DFT results

1. In4Al3As4Sb3 in Imm2: LDA calculated energy gap between occupied and unoccupied states 0.055 eV
2. rock-salt HfN, point defect $\mathrm{Al_{Hf}}$, 1 in 16: PBEsol DOS within ~0.4 eV of E$_F$ 0.277 states/eV per atom
3. SnGe$_2$Si$_7$ in Imm2, orthorhombic, point defect $\mathrm{V_{Ge}}^{0}$ (next to 2 Si and 2 Sn), 50-atom cell: r2SCAN+SOC calculated energy gap between occupied and unoccupied states 0.000 eV
4. KTlAu$_2$Te$_2$ in P$\bar{3}$m1, trigonal, point defect $\mathrm{V_{Au}}^{0}$, 24-atom cell, from the pure elements: mBEEF (remark: doubtful: it includes the strain energy of another functional's geometry) E$_{form}$ 0.4 eV